crystal; space group; case; theory; remark; result
EuGe2-type CaSi2; P-3m1; (11-20) surface, 5.8 Å film; GGA-PBE; -; "mean nearest-neighbour (NN) spacing 2.666 Å; film thickness t from the outermost nuclear positions 4.291 Å; shortest interatomic distance d_min 2.357 Å"
PbSnTe3; R3m, rhombohedral; (11-20) facet, 8.7 Å film; GGA-PBE; -; "mean nearest-neighbour (NN) spacing 2.914 Å; film thickness t from the outermost nuclear positions 7.125 Å; shortest interatomic distance d_min 2.803 Å"
BaAg2SnS4; I222, orthorhombic; (001) facet, 8.3 Å film; GGA-PBE; -; "mean nearest-neighbour (NN) spacing 2.538 Å; film thickness t from the outermost nuclear positions 6.988 Å; shortest interatomic distance d_min 2.386 Å"
GaInAsSb; R3m, rhombohedral; (11-20) facet, 8.8 Å film; GGA-PBE; -; "mean nearest-neighbour (NN) spacing 2.606 Å; film thickness t from the outermost nuclear positions 7.755 Å; shortest interatomic distance d_min 2.506 Å"
6H-zinc sulfide; P63mc, hexagonal; (10-10) facet, 10.9 Å film; GGA-PBEsol; -; "mean nearest-neighbour (NN) spacing 2.239 Å; film thickness t from the outermost nuclear positions 10.36 Å; shortest interatomic distance d_min 2.086 Å"
Hf2TiC3; P-3m1; (10-10) surface, 11.1 Å film; GGA-PBEsol; -; "mean nearest-neighbour (NN) spacing 2.140 Å; film thickness t from the outermost nuclear positions 9.848 Å; shortest interatomic distance d_min 2.025 Å"
orthorhombic palladium disulfide; -; 2D form, 4 layers; rVV10; -; "mean nearest-neighbour (NN) spacing 2.203 Å; out-of-plane distance between the outermost atoms 12.66 Å; mean layer spacing 3.785 Å"
MnPd2Li; Fm-3m, cubic; (110) facet, 6.4 Å film; GGA-PBEsol; -; "mean nearest-neighbour (NN) spacing 2.555 Å; film thickness t from the outermost nuclear positions 4.894 Å; shortest interatomic distance d_min 2.497 Å"
MgAg3; I4/mmm, tetragonal; (100) facet, 8.2 Å film; GGA-PBEsol; -; "mean nearest-neighbour (NN) spacing 2.841 Å; film thickness t from the outermost nuclear positions 6.142 Å; shortest interatomic distance d_min 2.828 Å"
FeB; -; (001) film, about 7 Å thick, with Al for the outermost B; GGA-PBEsol; -; "mean nearest-neighbour (NN) spacing 2.023 Å; out-of-plane distance between the outermost atoms 7.397 Å; first-neighbor distance from a substitutional site to the film's host atoms 2.318 Å"
Sr2ScVO6; I4/m; (100) surface, 11.1 Å film; GGA-PBEsol; -; "mean nearest-neighbour (NN) spacing 1.973 Å; film thickness t from the outermost nuclear positions 10.34 Å; shortest interatomic distance d_min 1.702 Å"
C40 vanadium disilicide; P6422, hexagonal; (0001) facet, 12.6 Å film; GGA-PBEsol; -; "mean nearest-neighbour (NN) spacing 2.475 Å; film thickness t from the outermost nuclear positions 10.68 Å; shortest interatomic distance d_min 2.429 Å"
LuAgSe2; P212121; (001) surface, 13.4 Å film; r²SCAN; -; "mean nearest-neighbour (NN) spacing 2.642 Å; film thickness t from the outermost nuclear positions 13.20 Å; shortest interatomic distance d_min 2.517 Å"
chalcopyrite cadmium germanium arsenide; -; (110) facet, 6.4 Å film; r²SCAN; -; "mean nearest-neighbour (NN) spacing 2.454 Å; film thickness t from the outermost nuclear positions 5.060 Å; shortest interatomic distance d_min 2.324 Å"
PbGeSSe; Pmn21, orthorhombic; (100) facet, 6.1 Å film; GGA-PBEsol; -; "mean nearest-neighbour (NN) spacing 2.540 Å; film thickness t from the outermost nuclear positions 3.993 Å; shortest interatomic distance d_min 2.227 Å"
zinc silicon nitride (ZnSiN2); R3m, rhombohedral; (11-20) facet, 9.2 Å film; GGA-PBE; -; "mean nearest-neighbour (NN) spacing 1.771 Å; film thickness t from the outermost nuclear positions 8.517 Å; shortest interatomic distance d_min 1.645 Å"
calcium digermanide (CaGe2); P63mc, hexagonal; (11-20) facet, 4.0 Å film; GGA-PBEsol; -; "mean nearest-neighbour (NN) spacing 2.580 Å; film thickness t from the outermost nuclear positions 2.287 Å; shortest interatomic distance d_min 2.421 Å"
aluminum tantalate (AlTaO4); C2/m, monoclinic; (001) facet, 12.3 Å film; GGA-PBEsol; -; "mean nearest-neighbour (NN) spacing 1.867 Å; film thickness t from the outermost nuclear positions 10.77 Å; shortest interatomic distance d_min 1.794 Å"
monoclinic HfO2; P21/c; (001) surface, 7.8 Å film; GGA-PBEsol; -; "mean nearest-neighbour (NN) spacing 1.980 Å; film thickness t from the outermost nuclear positions 7.157 Å; shortest interatomic distance d_min 1.960 Å"
ScIn2N3; Cmc21, orthorhombic; (100) facet, 16.0 Å film; r²SCAN; -; "mean nearest-neighbour (NN) spacing 2.105 Å; film thickness t from the outermost nuclear positions 14.07 Å; shortest interatomic distance d_min 2.061 Å"
ZrFePdSi2; I-4m2, tetragonal; (100) facet, 7.7 Å film; GGA-PBE; doubtful; "mean nearest-neighbour (NN) spacing 2.403 Å; film thickness t from the outermost nuclear positions 6.314 Å; shortest interatomic distance d_min 2.245 Å"
SnGeBi4Te8; Cm, monoclinic; 2D form, 2 layers; PBE+D3(BJ); -; "mean nearest-neighbour (NN) spacing 3.022 Å; out-of-plane distance between the outermost atoms 25.20 Å; mean layer spacing 13.89 Å"
TiCo2Be; Fm-3m; (110) surface, 3.9 Å film; GGA-PBE; -; "mean nearest-neighbour (NN) spacing 2.286 Å; film thickness t from the outermost nuclear positions 2.237 Å; shortest interatomic distance d_min 2.271 Å"
TaGe2Sb; R3m, rhombohedral; (11-20) facet, 7.3 Å film; GGA-PBEsol; -; "mean nearest-neighbour (NN) spacing 2.640 Å; film thickness t from the outermost nuclear positions 6.747 Å; shortest interatomic distance d_min 2.536 Å"
3R-copper indium oxide; -; (10-10) facet, 3.8 Å film; GGA-PBEsol; -; "mean nearest-neighbour (NN) spacing 1.859 Å; film thickness t from the outermost nuclear positions 2.804 Å; shortest interatomic distance d_min 1.720 Å"
PtSeTe; P3m1; (11-20) surface, 9.8 Å film; GGA-PBEsol; -; "mean nearest-neighbour (NN) spacing 2.497 Å; film thickness t from the outermost nuclear positions 7.502 Å; shortest interatomic distance d_min 2.431 Å"
Al3GaN4; -; 2D form; GGA-PBE; -; "mean nearest-neighbour (NN) spacing 1.813 Å; out-of-plane distance between the outermost atoms 0.000 Å; unit-cell edge length a 6.302 Å; average nearest-neighbor distance around Al (CN = 3) 1.808 Å; average nearest-neighbor distance around Ga (CN = 3) 1.855 Å"
InGaAlAs3; P3m1, trigonal; (11-20) facet, 6.2 Å film; GGA-PBEsol; -; "mean nearest-neighbour (NN) spacing 2.482 Å; film thickness t from the outermost nuclear positions 4.855 Å; shortest interatomic distance d_min 2.438 Å"
cubic sodium thioantimonate; -; (001) facet, 10.7 Å film; r²SCAN; -; "mean nearest-neighbour (NN) spacing 2.561 Å; film thickness t from the outermost nuclear positions 9.973 Å; shortest interatomic distance d_min 2.337 Å"
NbW2Mo2; C2/m, monoclinic; (100) facet, 6.5 Å film; GGA-PBE; -; "mean nearest-neighbour (NN) spacing 2.645 Å; film thickness t from the outermost nuclear positions 4.936 Å; shortest interatomic distance d_min 2.631 Å"
NbRuCoAl; P4mm, tetragonal; (110) facet, 6.5 Å film; GGA-PBEsol; -; "mean nearest-neighbour (NN) spacing 2.514 Å; film thickness t from the outermost nuclear positions 4.468 Å; shortest interatomic distance d_min 2.398 Å"
LiZnP; F-43m; (110) surface, 10.2 Å film; GGA-PBE; -; "mean nearest-neighbour (NN) spacing 2.441 Å; film thickness t from the outermost nuclear positions 8.520 Å; shortest interatomic distance d_min 2.366 Å"